hydroxylated monoclinic HfO2(-111) surface (2.3 terminal OH/nm², 2.3 bridging OH/nm²), surface Hf atom (bonded to 6 O, and to O of the adsorbate; 1.8 Å below the adsorbate-free surface's top heavy atom) beside intact adsorbed MoO2Cl2, coverage 0.76 per nm² | HSE06 ΔSCF on r²SCAN+rVV10 geometries (remark: its lab check passed, but had no case like this; its calibration, in a metal, may not carry over; less sure for a transition metal in a compound) | Hf 4f7/2 XPS peak position on a binding-energy scale zeroed at the adsorbate-free surface's vacuum level and calibrated with one measured line 21.39 eV
(0001)-oriented crystalline SiO2 (α-quartz) with 9.7 geminal surface hydroxyls per nm², Hf atom (in C11H25HfN3; bonded to 3 N and 5 C, and to O of the surface) of reacted HfCp(NMe2)3 (turned into C11H25HfN3 (with H2 from the slab, on O)), coverage 0.70 per nm² | PBEsol ΔSCF on r²SCAN+rVV10 geometries (remark: its lab check passed, but had no case like this; its calibration, in a metal, may not carry over; other products may be lower; less sure for a transition metal in a compound) | Hf 4f7/2 XPS peak position on a binding-energy scale zeroed at the adsorbate-free surface's vacuum level and calibrated with one measured line 21.90 eV
Si(100)-(2×1), with one OH and one H on each dimer, and every OH on the same side of the row, Hf atom (bonded to 4 Cl, and to 2 O of the surface) of intact adsorbed HfCl4, coverage 0.85 per nm² | r²SCAN ΔSCF on r²SCAN+rVV10 geometries (remark: its lab check passed, but had no case like this; its calibration, in a metal, may not carry over; less sure, as electrons probably drifted into a level that the hole pulls down; less sure for a transition metal in a compound) | Hf 4f7/2 XPS peak position on a binding-energy scale zeroed at the adsorbate-free surface's vacuum level and calibrated with one measured line 21.74 eV